r²SCAN ΔSCF on r²SCAN+rVV10 geometries gives a Cl atom (in AlCl2; bonded to Al, and to Hf of the surface; accepting an H bond from O) of reacted AlCl3 (split into AlCl2 (on Hf and O) and Cl (on Hf)) on hydroxylated monoclinic HfO2(001), with 7.6 bridging OH per nm² (coverage 0.95 per nm²) (remark: its lab check passed, but had no case like this; other products may be lower) a Cl 2p3/2 BE (vs. E_vac of the adsorbate-free surface, one-point calibration to experiment) of 203.90 eV.